Simulation summary

crystal; symmetry; functional; result
Mg-Pd compound Mg8Pd; I4/mmm; the RPA on formation and cohesion (on r2SCAN's orbitals); "cohesive energy by the RPA 1.74 eV per atom; formation energy by the RPA -0.13 eV per atom"
calcium nitride bromide; R-3m; the RPA on formation and cohesion (on r2SCAN's orbitals); "cohesive energy by the RPA 3.83 eV per atom; formation energy by the RPA -1.57 eV per atom"
NaCl-type yttrium monoselenide; -; the RPA on formation and cohesion (on r2SCAN's orbitals); "cohesive energy by the RPA 5.32 eV per atom; formation energy by the RPA -2.00 eV per atom"
Mg6Se5S; C2/m; the RPA on formation and cohesion (on r2SCAN's orbitals); "cohesive energy by the RPA 3.46 eV per atom; formation energy by the RPA -1.56 eV per atom"
bismuth oxide (Bi2O5); C2/c; the RPA on formation and cohesion (on r2SCAN's orbitals); "cohesive energy by the RPA 3.19 eV per atom; formation energy by the RPA -0.71 eV per atom"
CaPt4Ge2; P42/mnm; the RPA on formation and cohesion (on r2SCAN's orbitals); "cohesive energy by the RPA 5.18 eV per atom; formation energy by the RPA -0.67 eV per atom"
MgSiAsP; I212121; the RPA on formation and cohesion (on r2SCAN's orbitals); cohesive energy by the RPA 3.47 eV per atom
LiHf2H6; Immm; the RPA on formation and cohesion (on r2SCAN's orbitals); "cohesive energy by the RPA 3.53 eV per atom; formation energy by the RPA -0.42 eV per atom"
Ag2MgSiSe3S; Cm; the RPA on formation and cohesion (on r2SCAN's orbitals); "cohesive energy by the RPA 3.29 eV per atom; formation energy by the RPA -0.65 eV per atom"
Au-Bi compound Au2Bi3; P63/mmc; the RPA on formation and cohesion (on r2SCAN's orbitals); "cohesive energy by the RPA 2.80 eV per atom; formation energy by the RPA 0.02 eV per atom"
double perovskite Sr2AlTaO6; Fm-3m; the RPA on formation and cohesion (on r2SCAN's orbitals); "cohesive energy by the RPA 6.30 eV per atom; formation energy by the RPA -3.40 eV per atom"
rock-salt YS; Fm-3m; the RPA on formation and cohesion (on r2SCAN's orbitals); "cohesive energy by the RPA 5.76 eV per atom; formation energy by the RPA -2.25 eV per atom"
Hf-Au compound HfAu3; Pmmn; the RPA on formation and cohesion (on r2SCAN's orbitals); "cohesive energy by the RPA 4.51 eV per atom; formation energy by the RPA -0.46 eV per atom"
hafnium osmium germanide (HfOsGe); P-62m; the RPA on formation and cohesion (on r2SCAN's orbitals); "cohesive energy by the RPA 6.89 eV per atom; formation energy by the RPA -0.598 eV per atom"
lithium lead fluoride (LiPbF5); C2/c; the RPA on formation and cohesion (on r2SCAN's orbitals); "cohesive energy by the RPA 3.41 eV per atom; formation energy by the RPA -2.26 eV per atom"
tantalum gallium silicide (Ta3GaSi); Cmmm; the RPA on formation and cohesion (on r2SCAN's orbitals); "cohesive energy by the RPA 6.76 eV per atom; formation energy by the RPA -0.48 eV per atom"
mullite-type Bi2Ga4O9; -; the RPA on formation and cohesion (on r2SCAN's orbitals); "cohesive energy by the RPA 4.41 eV per atom; formation energy by the RPA -1.88 eV per atom"
Ra-Sn compound RaSn; Cmcm; the RPA on formation and cohesion (on r2SCAN's orbitals); cohesive energy by the RPA 3.03 eV per atom
strontium scandium tantalum oxide (Sr2ScTaO6); P21/c; the RPA on formation and cohesion (on r2SCAN's orbitals); "cohesive energy by the RPA 6.48 eV per atom; formation energy by the RPA -3.50 eV per atom"
nordenskiöldine (CaSn(BO3)2); -; the RPA on formation and cohesion (on r2SCAN's orbitals); cohesive energy by the RPA 5.76 eV per atom
chalcopyrite copper aluminum sulfide; -; the RPA on formation and cohesion (on r2SCAN's orbitals); "cohesive energy by the RPA 4.03 eV per atom; formation energy by the RPA -1.04 eV per atom"
Heusler Co2ZrAl; -; the RPA on formation and cohesion (on r2SCAN's orbitals); cohesive energy by the RPA 4.81 eV per atom
Tc-Fe-Al compound Tc2FeAl3; Pmmm; the RPA on formation and cohesion (on r2SCAN's orbitals); "cohesive energy by the RPA 4.82 eV per atom; formation energy by the RPA -0.194 eV per atom"
Cu3Au-type MnZn3; -; the RPA on formation and cohesion (on r2SCAN's orbitals); cohesive energy by the RPA 1.51 eV per atom